{"formula": "clean C54 TiSi2(001) surface", "case": "O atom (bonded to Si and Ti of the surface) of reacted SOCl2 (split into S (on Si and Ti), O (on Si and Ti) and 2 × Cl (on Ti)), coverage 0.64 × 10¹⁴ cm⁻²", "xc": "RPBE ΔSCF on r2SCAN+rVV10 geometries", "remark": "not checked against measurements; the thin slab distorts; the surface is metastable, as it has a lower form; other products may be lower", "core-level O 1s binding-energy shift (relative to O bonded to S in gaseous SOCl2, after adding the adsorbate-free surface's work function) [eV]": -5.59}
{"formula": "(0001) face of SiC (4H polytype) bearing one OH per uppermost Si atom", "case": "O atom (bonded to C and Al; accepting 2 H bonds from O) of intact adsorbed AlMe2(OiPr), coverage 1.02 × 10¹⁴ cm⁻²", "xc": "PBEsol ΔSCF on r2SCAN+rVV10 geometries", "remark": "not checked against measurements; an idealized termination", "core-level O 1s binding-energy shift (relative to O bonded to C and Al in gaseous AlMe2(OiPr)) [eV]": -0.64}
{"formula": "monoclinic HfO2(001) hydroxylated to 7.6 bridged OH groups/nm²", "case": "O atom (bonded to C, and to 2 Hf of the surface; accepting an H bond from O) of intact adsorbed CO2, coverage 0.95 × 10¹⁴ cm⁻²", "xc": "PBEsol ΔSCF on r2SCAN+rVV10 geometries", "remark": "not checked against measurements; a bond of the surface opens", "core-level O 1s binding-energy shift (relative to O bonded to C in gaseous CO2) [eV]": -4.56}
{"formula": "bixbyite yttrium(III) oxide", "case": "complex formed by Si replacing Y and H at an interstitial site, charge +2, on the Y site with 6 O at 2.25 to 2.33 Å, atom: O with 1 H at 0.99 Å, 3 Y at 2.26 to 2.31 Å and 1 O at 2.58 Å, 1.0 Å from the defect", "xc": "r2SCAN ΔSCF", "remark": "such values missed their lab check", "core-level O 1s binding-energy shift (relative to the perfect crystal) [eV]": 2.55, "initial-state part of the O 1s shift (relative to the perfect crystal) [eV]": 1.80, "final-state (screening) part of the O 1s shift (relative to the perfect crystal) [eV]": 0.75}
{"formula": "nitrided Si(001)/SiO2 stack", "case": "O atom (bonded to 2 Si at 1.64 to 1.65 Å with an angle of 127°; 2.8 Å from the defect's centre; 1.9 Å into the amorphous SiO2 from the interface) at a Si dangling bond (backed by three Si) with added OH (charge 0; 0.1 Å into the Si from the interface) in a stack", "xc": "r2SCAN ΔSCF on HSE06 geometries", "remark": "atoms' shifts narrowly missed their lab check; one small model of the interface", "core-level O 1s binding-energy shift (relative to the mean line inside the amorphous SiO2 without the defect) [eV]": 0.13}
{"formula": "metal–insulator–metal stack of o-Hf0.5Zr0.5O2 with W(001) as both electrodes", "case": "O atom (bonded to 2 Hf at 2.11 to 2.26 Å and 2 Zr at 2.20 to 2.32 Å; 2.7 Å from the defect's centre; 3.8 Å into the orthorhombic Hf0.5Zr0.5O2 from the electrode's outer plane that the polarization points towards) at an O vacancy (4.1 Å into the orthorhombic Hf0.5Zr0.5O2 from the electrode's outer plane that the polarization points towards) in a stack", "xc": "r2SCAN ΔSCF", "remark": "atoms' shifts narrowly missed their lab check; one small model of the interface", "core-level O 1s binding-energy shift (relative to the same atom without the defect) [eV]": 0.05}
{"formula": "amorphous 3:2:1 indium-gallium-zinc oxide", "case": "O atom (neighbours In at 2.13 Å (which has 5 O), In at 2.16 Å (6 O), In at 2.21 Å (6 O), In at 2.35 Å (5 O)), pristine, quenched model 4", "xc": "HSE06 ΔSCF on r2SCAN geometries", "remark": "not checked against measurements; a learned potential made the glass", "core-level O 1s binding-energy shift (relative to its element's mean in the defect-free film) [eV]": -0.29}
{"formula": "a-Al2O3 on a-InGaZn4O7", "case": "O atom (bonded to 3 Zn at 1.97 to 2.10 Å and 1 In at 2.10 Å; 2.9 Å from the defect's centre; 2.9 Å into the amorphous InGaZn4O7 from the interface) at an O vacancy with added N (charge -1; 2.1 Å into the amorphous InGaZn4O7 from the interface) in a stack", "xc": "r2SCAN ΔSCF on HSE06 geometries", "remark": "atoms' shifts narrowly missed their lab check; one small model of the interface", "core-level O 1s binding-energy shift (relative to the mean line inside the amorphous InGaZn4O7 without the defect) [eV]": -1.06}
{"formula": "In-Ga-O in the amorphous phase (In:Ga at. ratio 1:5)", "case": "O atom (of a hydroxyl; neighbours Ga at 1.91 Å (which has 4 O), Ga at 1.95 Å (5 O); H at 0.992 Å; 0.99 Å from the defect) at interstitial H (charge +1; as a hydroxyl; nearest metals Ga at 2.3 Å, Ga at 2.5 Å, Ga at 2.6 Å, Ga at 2.7 Å and Ga at 2.9 Å)", "xc": "LAK ΔSCF on r2SCAN geometries", "remark": "a learned potential made the glass; without the cell's charged background, about 0.2 eV higher per unit of positive charge", "core-level O 1s binding-energy shift (relative to its element's mean in the defect-free film) [eV]": 1.70}
{"formula": "amorphous 2:1:1 indium-gallium-zinc oxide", "case": "hydroxyl's O at interstitial H (charge +1)", "xc": "LAK ΔSCF on r2SCAN geometries", "remark": "a learned potential made the glass; without the cell's charged background, about 0.2 eV higher per unit of positive charge; some sites aren't minima in HSE06; some sites include a lasting rearrangement of the glass", "core-level O 1s binding-energy shift (relative to its element's mean in the defect-free film, mean over the 3 sites where it's bonded to 1 In and 2 Zn) [eV]": 1.61}
{"formula": "amorphous HfO2 layer between (001)-oriented TaN electrodes with an additional 4.8 oxygen atoms per square nanometre", "case": "O atom (bonded to 2 Hf at 2.01 to 2.18 Å and 1 Ta at 2.03 Å; 2.2 Å from the defect's centre; 2.1 Å into the amorphous HfO2 from the electrode's outer plane) at interstitial H (1.8 Å into the amorphous HfO2 from the electrode's outer plane) in a stack", "xc": "r2SCAN ΔSCF", "remark": "atoms' shifts narrowly missed their lab check; one small model of the interface; the stack has a lower, rebuilt form", "core-level O 1s binding-energy shift (relative to the same atom without the defect) [eV]": -0.32}
{"formula": "amorphous 3:1:2 indium-gallium-zinc oxide", "case": "O atom (neighbours Ga at 1.83 Å (which has 4 O), Zn at 2.06 Å (4 O), In at 2.07 Å (5 O); 3.84 Å from the defect) at an O vacancy holding one H (charge -1; as H on metal; the missing O was bonded to 3 In; nearest metals In at 1.9 Å, In at 2.2 Å, In at 2.2 Å, Zn at 3.5 Å and Zn at 3.5 Å)", "xc": "HSE06 ΔSCF on r2SCAN geometries", "remark": "not checked against measurements; a learned potential made the glass; it may ionize in a larger cell; metals trap two of the electrons, and in HSE06 such forms are almost never as stable as charge +1; includes a lasting rearrangement of the glass; without the cell's charged background, about 0.2 eV higher per unit of positive charge", "core-level O 1s binding-energy shift (relative to its element's mean in the defect-free film) [eV]": 0.00}